Computed values

Calculations on the gas-phase EI fragmentation pathway HNO3 + e⁻ → NO3 + H⁺ + 2e⁻ (parent molecule: nitric acid) with CCSD(T)//ωB97X-D3(BJ) yield a thermochemical threshold energy at 0 K of 18.01 eV. Calculations on the gas-phase dissociative ionization e⁻ + InH2(OEt) → InH2 + OEt⁺ (rearranged) + 2 e⁻ with ωB97M-V//ωB97X-D3(BJ) (remark: not checked against measurements) yield a thermochemical threshold energy at 0 K of 9.56 eV. With PBE0-D3(BJ)//ωB97X-D3(BJ), we obtain for the gas-phase EI fragmentation pathway CClBr3 + e⁻ → CBr3 + Cl⁺ + 2e⁻ a thermochemical threshold energy at 0 K of 15.77 eV. Calculations on the gas-phase dissociative electron attachment e⁻ + W(SiMe3)F5 → W(SiMe3)F4 + F⁻ with B2GP-PLYP-D3(BJ)//ωB97X-D3(BJ) (remark: not checked against measurements) yield a thermochemical threshold energy at 0 K of 0.92 eV. Calculations on the gas-phase dissociative ionization e⁻ + 1-C4F8 → CF2CFCF2CF2⁺ + F + 2 e⁻ (parent molecule: octafluoro-1-butene) with B2GP-PLYP-D3(BJ)//ωB97X-D3(BJ) (remark: this method's mean absolute error is over its lab check's limit) yield a thermochemical threshold energy at 0 K of 13.93 eV. With CCSD(T)//ωB97X-D3(BJ), we obtain for the gas-phase dissociative electron attachment e⁻ + PH2(NEt2) → PH(NEt2) + H⁻ (remark: not checked against measurements) a thermochemical threshold energy at 0 K of 2.38 eV. Calculations on dissociative electron attachment to gas-phase Ni(CO)2(PF3) forming PF3⁻ and Ni(CO)2 with r²SCAN-D4//ωB97X-D3(BJ) (remark: not checked against measurements) yield a thermochemical threshold energy at 0 K of 1.66 eV. With PBE0-D3(BJ)//ωB97X-D3(BJ), we obtain for dissociative electron capture by gaseous WCl2Br2 to give WClBr2 + Cl⁻ (remark: not checked against measurements) a thermochemical threshold energy at 0 K of 0.37 eV. With r²SCAN-D4//ωB97X-D3(BJ), we obtain for the gas-phase dissociative electron attachment e⁻ + ScCl2(NEtMe) → ScCl2 + NEtMe⁻ (remark: not checked against measurements) a thermochemical threshold energy at 0 K of 3.28 eV. Calculations on the reaction CuCl(OH2)(g) + e⁻ → CuCl(g) + H2O⁺(g) + 2e⁻ with PBE0-D3(BJ)//ωB97X-D3(BJ) (remark: not checked against measurements) yield a thermochemical threshold energy at 0 K of 13.56 eV. With ωB97M-V//ωB97X-D3(BJ), we obtain for the gas-phase dissociative electron attachment e⁻ + 1-C4F8 → CF2CFCF2⁻ + CF3 (parent molecule: octafluoro-1-butene) (remark: not checked against measurements) a thermochemical threshold energy at 0 K of 2.30 eV. Calculations on the gas-phase dissociative electron attachment e⁻ + Ga(O)Me → GaO⁻ + CH3 with ωB97M-V//ωB97X-D3(BJ) (remark: not checked against measurements) yield a thermochemical threshold energy at 0 K of 0.36 eV.